wurtzite AlN (P63mc), (10-10) surface, 10.8 Å film; PBEsol+D3(BJ) (remark: doubtful: it includes the strain energy of another functional's geometry); surface energy σ: 2.72 J/m²
CHf2N3V2 (No. 12), (0 1 0)-oriented surface, slab thickness = 4.6 Å; PET-MAD-S 1.6 (machine-learned potential); surface energy σ: 3.02 J/m²